First-principles data

| Compound | Symmetry | Method | Strongest infrared line [cm-1] | Strongest infrared line's intensity [km/mol] | Total infrared intensity [km/mol] | Highest polar longitudinal frequency [cm-1] |
|---|---|---|---|---|---|---|
| InGeAsS | P3m1, #156 | r2SCAN+rVV10 and r2SCAN | 260 | 589 | 686 | 301 |
| Ho₃ScO₆ | R-3, #148 | r2SCAN meta-GGA | 337 | 2638 | 8469 | 647 |
| SiOF₂ | Pbcm, #57 | r2SCAN+rVV10 and r2SCAN | 1144 | 714 | 1835 | 1290 |
| BaTeO₃ (barium tellurite) | P2₁/m, #11 | r2SCAN meta-GGA | 651 | 844 | 2601 | 763 |
| Ti₃O₃N₂ | Cm, #8 | r2SCAN meta-GGA | 408 | 7350 | 19893 | 864 |
| Na2NiInF7 | Pnma | r2SCAN+U and HSE06 | 427 | 207 | 2058 | 551 |
| Cs₂Mn(SO₄)F₃ | P2₁/c, #14 | r2SCAN+U and HSE06 | 1126 | 826 | 4601 | 1234 |
| ZrSe₃ (zirconium triselenide) | P2₁/m, #11 | r2SCAN+rVV10 and r2SCAN | 189 | 468 | 671 | 306 |
| ZnGaON | Pmc2₁, #26 | r2SCAN meta-GGA | 429 | 661 | 2742 | 779 |
| LiC₃O₃N₃H₃Cl | R3m, #160 | r2SCAN+rVV10 and r2SCAN | 3103 | 7371 | 14595 | 3200 |
| CaCuScSe₃ | P2₁/m, #11 | r2SCAN meta-GGA | 187 | 849 | 2290 | 289 |
| Ca₂CrZrO₆ | P2₁/c, #14 | r2SCAN+U and HSE06 | 235 | 2192 | 15089 | 784 |
| AgAuF₇ | Pnma, #62 | r2SCAN and HSE06 | 525 | 686 | 1749 | 666 |
| Er₂Mn₂O₇ | Fd-3m, #227 | r2SCAN+U and HSE06 | 450 | 7456 | 12273 | 714 |
| K3NO4 | Pnma | r2SCAN meta-GGA | 904 | 652 | 2960 | 972 |
| In₂HfTeO₈ | Cmmm, #65 | r2SCAN meta-GGA | 415 | 2956 | 10141 | 782 |